First-principles data

hexagonal Sr3Ca3As4P2 (space group #189) by r²SCAN+rVV10 -> energy of formation -1.3 eV/atom
monoclinic IrTe2S6 (space group #12) by r²SCAN+rVV10 -> energy of formation -0.1 eV/atom
KCoUSe3 (space group Cmcm) by r²SCAN+rVV10 -> energy of formation -1.2 eV/atom
Fr3InBi2 (space group Ibam) by r²SCAN+rVV10 -> energy of formation -0.5 eV/atom
cubic Th3Bi4 (space group #220) by r²SCAN+rVV10 -> energy of formation -0.8 eV/atom
tetragonal Eu2H5 (space group #141) by r2SCAN -> energy of formation -0.6 eV/atom
monoclinic PtIBr3 (space group #9) by r²SCAN+rVV10 -> energy of formation -0.3 eV/atom
rhombohedral zinc fluosilicate (ZnSiF6) (space group #148) by r2SCAN -> energy of formation -3.1 eV/atom
orthorhombic CsRbAgBr4 (space group #63) by r²SCAN+rVV10 -> energy of formation -1.3 eV/atom
orthorhombic CsRbZnF5 (space group #47) by r2SCAN -> energy of formation -2.5 eV/atom
orthorhombic Sr5VN5 (space group #57) by r2SCAN -> energy of formation -1.1 eV/atom
monoclinic Y3NiSi3 (space group #12) by r2SCAN -> energy of formation -0.9 eV/atom
rhombohedral Sc8Ge3AsTe4 (space group #166) by r2SCAN -> energy of formation -1.3 eV/atom
monoclinic Ba3IrCl2 (space group #12) by r²SCAN+rVV10 -> energy of formation -1.6 eV/atom
D88 Zr5Si3 by r2SCAN -> energy of formation -0.9 eV/atom; vs expt.: formation enthalpy = -613 kJ/mol
Ca2PtZn3Ge4 (space group P-4m2) by r2SCAN -> energy of formation -0.5 eV/atom
trigonal SrZr(PO4)2 (space group #164) by r2SCAN -> energy of formation -3.0 eV/atom
cubic KAg3S2 (space group #227) by r2SCAN -> energy of formation -0.5 eV/atom
hexagonal LiHg3 (space group #194) by r2SCAN -> energy of formation -0.2 eV/atom; vs expt.: formation enthalpy = -26.8 kcal/mol
orthorhombic LaAuIn2 (space group #63) by r2SCAN -> energy of formation -0.7 eV/atom
orthorhombic In3Sn2 (space group #71) by r2SCAN -> energy of formation 0.1 eV/atom
trigonal YNiPuO6 (space group #163) by r²SCAN+U -> energy of formation -2.6 eV/atom
TlPbTeI (space group R3m) by r²SCAN+rVV10 -> energy of formation -0.6 eV/atom
triclinic C21H15BrOS (space group #2) by r²SCAN+rVV10 -> energy of formation 0.0 eV/atom